Calculated properties

| formula | symmetry | case | functional | input longitudinal modulus for the AMSET calculation [GPa] |
|---|---|---|---|---|
| InTe | P63/mmc | temperature: 600, bands: hse06, carriers: holes, doping: 19 | strained cells' stresses (r²SCAN+rVV10) | 40 |
| BeCdGe2P4 | I-4, No. 82 | - | strained cells' stresses (r²SCAN) | 150 |
| columbite-type MgV2O6 | - | - | strained cells' stresses (r²SCAN) | 238 |
| ordered Hg0.2Cd0.8S | R3m, No. 160 | - | strained cells' stresses (r²SCAN+rVV10) | 83 |